{"formula": "Ba2EuNbO6", "sg": "C2/m", "xc": "DFT-r2SCAN", "remark": "without scattering by spins", "lattice thermal conductivity along the a axis at 300 K from the Boltzmann transport equation with r2SCAN [W/(m K)]": 1.38, "lattice thermal conductivity along the b axis at 300 K (BTE, r2SCAN) [W/(m K)]": 1.36, "κ_L,c(300 K) from DFT (r2SCAN) + phonon BTE [W/(m K)]": 1.43, "Tr(κ_L)/3 of the isotopically pure material at 300 K (BTE, r2SCAN functional) [W/(m K)]": 1.40, "r2SCAN Boltzmann-transport lattice thermal conductivity κ_l along the best-conducting direction at 300 K [W/(m K)]": 1.45}